Simulation summary

According to DFT-r2SCAN, TaSi5C6 (P3m1) has a D(E) averaged from about 0.4 eV below to about 0.4 eV above E_F of 0.156 states/eV per atom. At the PBE+D3(BJ) level, Pt₃TiSSe₇ (P3m1, no. 156) (+2.4% biaxial strain in (112̄0), no Poisson relaxation) (remark: doubtful) shows a D(E) averaged from about 0.4 eV below to about 0.4 eV above E_F of 0.291 states/eV per atom. According to DFT-r2SCAN, PtBe₁₂ (I4/mmm, no. 139) (+2.25% strain applied along the [001] axis) has a D(E) averaged from about 0.4 eV below to about 0.4 eV above E_F of 0.144 states/eV per atom, a strain-induced change in total energy of 4.151 meV/atom and a uniaxial stress (tension positive) of 6.767 GPa. At the DFT-PBE level, Cu12Sn3Sb (Pmm2) shows a D(E) averaged from about 0.4 eV below to about 0.4 eV above E_F of 0.254 states/eV per atom. According to LAK, W₃NbS₈ (Cm, no. 8) (-3% strain along the [010] axis, no transverse cell relaxation) has a D(E) averaged from about 0.4 eV below to about 0.4 eV above E_F of 0.284 states/eV per atom. At the optB86b-vdW level, NiNb₂Ti₅Si₈ (Pm, no. 6) shows a D(E) averaged from about 0.4 eV below to about 0.4 eV above E_F of 0.482 states/eV per atom. At the DFT-PBE level, In₂AuNi (C2/m, no. 12) shows a D(E) averaged from about 0.4 eV below to about 0.4 eV above E_F of 0.409 states/eV per atom. At the DFT-PBEsol level, NbTaC₂ (P3m1, no. 156) shows a D(E) averaged from about 0.4 eV below to about 0.4 eV above E_F of 0.326 states/eV per atom and a total-energy difference E − E_P3̄m1 of -1.74 meV/atom. According to vdW-DF-C09, Ni₃CoSi₈ (C2/m, no. 12) has a D(E) averaged from about 0.4 eV below to about 0.4 eV above E_F of 0.208 states/eV per atom. According to DFT-r2SCAN, NiCoSi₄ (R3̄m, no. 166) (+1% strain applied along the [11̄00] axis) has a D(E) averaged from about 0.4 eV below to about 0.4 eV above E_F of 0.178 states/eV per atom. At the DFT-PBE level, MoTa₂ZrSi₈ (C222, no. 21) shows a D(E) averaged from about 0.4 eV below to about 0.4 eV above E_F of 0.370 states/eV per atom. At the PW91 level, Bi8Se3S (P3m1) (+2.4% uniaxial strain along [0001]) shows a D(E) averaged from about 0.4 eV below to about 0.4 eV above E_F of 0.422 states/eV per atom.